DFT results

At the PBEsol level, titanium molybdenum carbide (Ti3MoC4) (I4/mmm) shows a theoretical energy band gap of 0.00 eV. At the r²SCAN+rVV10+SOC level, Cd substituting for Zn in Sc4RhNi2Zn (R-3m) (1 in 4) shows a mean density of states in a window of roughly ±0.4 eV centred on E_F of 0.619 states/eV per atom. At the HSE06 level, a neutral interstitial C atom in intermetallic CaY2Rh9 (C2/m) (supercell of 36 atoms) shows a mean density of states in a window of roughly ±0.4 eV centred on E_F of 0.602 states/eV per atom. According to rSCAN, Ag2In2S3Se (C2) has a theoretical maximum gap around the Fermi energy of 0.693 eV and a theoretical HOMO-LUMO energy gap ΔE_HL of 0.693 eV. At the optB88-vdW level, YPtGa4 (Cmcm) shows a mean density of states in a window of roughly ±0.4 eV centred on E_F of 0.293 states/eV per atom. According to optPBE-vdW, C14 MgIr2 (remark: doubtful: it includes the strain energy of another functional's geometry) has a formation energy of -0.30 eV per atom. At the PBEsol level, Pt substituting for Fe (site 1 of 4) in Sc3Fe8Ga (Cm) (1 in 24) (remark: doubtful: it relaxed to a cell whose proportions differ from the given one's by over 8%) shows a mean density of states in a window of roughly ±0.4 eV centred on E_F of 0.828 states/eV per atom, a spin polarization near the Fermi level of -8.57 %, a total spin magnetic moment of the cell of 33.43 μ_B and a maximum local spin moment of 1.746 μ_B. According to r2SCAN, La5Si2Te (Fmmm) (remark: doubtful: this method may have relaxed the cell to another structure than the given one) has a mean density of states in a window of roughly ±0.4 eV centred on E_F of 1.055 states/eV per atom. At the PBEsol level, intermetallic La4Zn3Ga(11-20) surface (R-3m) (thickness t = 13.1 Å) shows a mean density of states in a window of roughly ±0.2 eV centred on E_F of 0.946 states/eV per atom. According to HSE06, intermetallic Sr3Cu2Ga7(100) surface (C2/m) (thickness t = 4.6 Å) has a theoretical energy band gap of 0.00 eV. At the r²SCAN+rVV10 level, F substituting for O (3-fold site) in Na2CoSnO4 (P2/m) (1 in 16) shows a total spin magnetic moment of the cell of 11.06 μ_B and a maximum local spin moment of 2.496 μ_B. According to PBEsol, intermetallic AgAl3(110) surface (P4/nmm) (thickness t = 4.1 Å) has a work function of 4.47 eV. At the r²SCAN+rVV10 level, the neutral Y vacancy (next to 5 Ga and 3 Zn) in intermetallic Y3ZnGa2 (P-3m1) (supercell size: 36 atoms, reference: pure elements) shows an E_f of 2.20 eV. According to HISS+SOC, the (001) surface of Cs3H2F (Immm) (6.5 Å film) has a theoretical lowest direct bandgap of 3.433 eV. At the LDA level, titanium hafnium platinum selenide (TiHfPt2Se8) (P2/m) (remark: doubtful: it includes the strain energy of another functional's geometry) shows a formation energy of -0.72 eV per atom. According to WC, tin ruthenium phosphide (Sn4RuP4) (P1) has a theoretical energy band gap of 0.52 eV. At the r2SCAN level, Zn substituting for Pt in ScRh2PtB (P2/m) (1 in 6) shows a mean density of states in a window of roughly ±0.4 eV centred on E_F of 0.228 states/eV per atom. At the r2SCAN level, BaPt2Ga2 (P4/nmm) shows a lattice parameter a of 4.494 Å, a lattice parameter c of 10.41 Å, a D_calc of 10.53 g cm⁻³, an average nearest-neighbor distance ⟨d_NN⟩ of 2.745 Å and a minimum distance between any two atoms of 2.563 Å. At the HSE06 level, intermetallic Cs15KCd8Pb8 (Cm) shows a lattice parameter a of 18.00 Å, a lattice parameter b of 14.23 Å and a lattice parameter c of 12.15 Å. According to r2SCAN, hafnium vanadium gallium nitride (HfV3Ga2N2) (P3m1) has a lattice parameter a of 2.995 Å and a lattice parameter c of 12.91 Å. At the r2SCAN level, a Pt-for-Co substitution in intermetallic ZrCo4Pd (F-43m) (1 out of 16) shows a lattice parameter a of 6.851 Å, a mean distance between the dopant and its 6 nearest neighbours of 2.529 Å and a per-atom volume change ΔV/V_0 of 2.166 %. At the r2SCAN level, the (001) surface of Bi2SO6 (C2/c) (15.6 Å film) shows a theoretical energy band gap of 3.64 eV. According to optB88-vdW, the (100) surface of CaCoNiGe2 (I-4m2) (5.9 Å film) has a mean density of states in a window of roughly ±0.2 eV centred on E_F of 0.689 states/eV per atom, a spin polarization near the Fermi level of -9.38 % and a maximum local spin moment of 0.450 μ_B. According to MACE-MPA-0 (machine-learned potential), intermetallic Fe4Pt4Ni(100) surface (I4/mmm) (thickness t = 16.1 Å) has an E_surf of 2.19 J m⁻². At the HISS level, a Se-for-P substitution in barium manganese phosphide (BaMnP) (P4/nmm) (1 out of 8) shows a mean density of states in a window of roughly ±0.4 eV centred on E_F of 0.289 states/eV per atom, a spin polarization near the Fermi level of -28.83 %, a total spin magnetic moment of the cell of 33.06 μ_B and a maximum local spin moment of 4.394 μ_B. According to BEEF-vdW, intermetallic Sr5Sn2(001) surface (C2/c) (thickness t = 12.6 Å) (remark: doubtful: it includes the strain energy of another functional's geometry) has an E_surf of 0.59 J m⁻². At the r2SCAN level, intermetallic Fe2Pt2PdMn3 (C2/m) (remark: doubtful: it relaxed to a cell whose proportions differ from the given one's by over 8%) shows a mean density of states in a window of roughly ±0.4 eV centred on E_F of 0.528 states/eV per atom, a spin polarization near the Fermi level of -51.94 % and a maximum local spin moment of 4.050 μ_B. At the BEEF-vdW level, Ca3Au3PSb2 (P-62m) shows a formation energy of -0.71 eV per atom. According to LDA, intermetallic Pt2Sn3 (P63/mmc) has a mean density of states in a window of roughly ±0.4 eV centred on E_F of 0.340 states/eV per atom. At the WC level, a Rh-for-In substitution in damiaoite (PtIn2) (1 out of 16) (remark: doubtful) shows a mean density of states in a window of roughly ±0.4 eV centred on E_F of 0.366 states/eV per atom. At the PBEsol level, intermetallic Y2Au2Pb(100) surface (P42/mnm) (thickness t = 7.9 Å) shows a theoretical energy band gap of 0.00 eV. At the HSE06 level, Cd2SiGeP4 (I-4) shows a volume per atom of 21.8 Å^3/atom.